compound; system; theory; remark; base-10 logarithm of the per-site net rate in s⁻¹ at 150 °C, assuming no competing reactions; base-10 logarithm of the per-site net rate in s⁻¹ at 250 °C, assuming no competing reactions; base-10 logarithm of the per-site net rate in s⁻¹ at 350 °C, assuming no competing reactions
amorphous HfO2 with 6.7 OH per nm²; "reaction O-H* + Y(MeCp)3 → O-Y(MeCp)2* + MeCpH (Y(MeCp)3 = tris(methylcyclopentadienyl)yttrium) at a full inhibitor layer of butanethiol (bound by BuSH + OH* → C4H9S* + H2O; 3.3 per nm²), 1.19 nm² cell, gas at 10 Pa"; transition-state theory on ωB97M-V//r²SCAN+rVV10; "not checked against measurements; a spectator ligand has slipped on or left its metal; a surface atom is drawn up, over an unknown barrier; an unconfirmed saddle; crowded by its periodic images; one patch of a glass that a learned potential made; the separated products may be too high; with estimated vibrations"; -19.2; -16.2; -14.1